DFT results

r2SCAN+rVV10 predicts that CoGe3S8F48 (No. 12) has a B0 of 17 GPa.
r2SCAN+rVV10 gives CdSnSbAs (Cc) a net magnetic moment μ of 0.00 Bohr magnetons per atom.
DFT-HSE06 gives Mg4SiS6 (No. 9) a computed direct band gap of 3.82 eV, a density of 2.22 g/cc and a decomposition energy ΔEd (compound minus competing phases) of 38 meV per atom.
r2SCAN+U predicts that BeNi7Al16O32 (No. 8) has a ΔHf of -2.80 eV atom⁻¹.
derived from HSE06, and from the study of self-trapping (r2SCAN, with the carrier's self-interaction removed), with any spin-orbit correction predicts that BaW2O6 (C2/m) has a computed band gap (including any spin-orbit correction) minus the self-trapped electron level depth of 1.45 eV.
rev-vdW-DF2 predicts that GdIBr2 (No. 12) has a largest local moment of 6.89 μ_B, a μ_0M_s of 0.00 T and an energetic preference for ferromagnetism over the lowest-lying alternative ordering of -4 meV per magnetic atom.
r2SCAN+U gives Mg3VO4 (No. 13) a B0 of 171 GPa.
DFT-HSE06 predicts that Ba15Zr4Ti12GeO48 (No. 160) (NSP calculation) has a ΔHf of -3.21 eV atom⁻¹.
DFT-r2SCAN gives an interstitial Si atom in Nb3N (No. 62) a Si binding energy (one added atom) of 0.33 eV, a relaxation volume Ω_rel of an interstitial silicon atom of 14.9 Å³ and a change in total magnetization of the cell upon insertion of one Si atom of 0.00 μ_B.
r2SCAN+rVV10 predicts that anti-CdCl2-type Y2C has a B0 of 66 GPa.
DFT-r2SCAN gives the (101) surface of Ga24Si5CO48 (P2/m) an ionisation energy of 7.75 eV.
DFT-r2SCAN gives Pt6ZnIn (No. 225) a density of 18.08 g/cc, a decomposition energy ΔEd (compound minus competing phases) of 19 meV per atom, a cohesive energy of 5.12 eV atom⁻¹ and a N(EF) of 0.80 per eV per atom.
r2SCAN+rVV10 predicts that CaMgBi2 (No. 129) has a computed E_gap of 0.00 eV.
an optimally tuned hybrid (PBE-based) predicts that BiSbS3 (Pnma) has a tuned amount of Fock exchange in the short range of 20.3 % and a Wannier spread Ω of the orbital used for tuning of 2.77 Å².
DFT-r2SCAN predicts that ZrTi2Ge (No. 86) (NSP calculation) has a computed E_gap of 0.00 eV.
an optimally tuned hybrid (PBE-based) gives CuTe2I (No. 14) a tuned amount of Fock exchange in the short range of 26.5 % and a Wannier spread Ω of the orbital used for tuning of 0.61 Å².
DFT-r2SCAN gives YCrO4F (No. 12) a volume of 14.9 Å³ per atom.
DFT-HSE06 gives Ra3Y(BO3)3 (No. 148) a computed E_gap of 5.78 eV.
DFT-r2SCAN gives Sn7RuW8O32 (No. 5) a ΔHf of -1.95 eV atom⁻¹.
DFT-r2SCAN predicts that Ga35VN36 (No. 156) has a volume of 11.4 Å³ per atom.
HSEsol predicts that Mg8Sn7SiAs16 (No. 82) has a volume of 26.5 Å³ per atom.
r2SCAN, against HSE06's band edges predicts that antisite Si on the Se sublattice in Ag2HgSiSeS3 (No. 8) has an EC − ED of 1.00 eV, an EA − EV of 1.33 eV and a trap depth of the deepest defect level, relative to the nearest band edge of 0.34 eV.
DFT-r2SCAN predicts that a (10-110)-oriented surface of Ti5CN4 (No. 166) (remark: on (1 0 −1 10), N next to Ti, H to N and Ti) has an energy barrier for NH3 dissociation from the molecularly adsorbed state (r²SCAN) of 0.96 eV, an Ea(NH3(g) dissociative adsorption, r2SCAN) of 0.26 eV and a r2SCAN transition-state energy for NH3 dissociation of 0.265 eV.
DFT-r2SCAN gives a (001)-oriented surface of LuTiO3Br (No. 12) (atoms: as cut, against: SiC) an ionization potential (semilocal DFT) of 7.08 eV and a semilocal EA of 3.93 eV.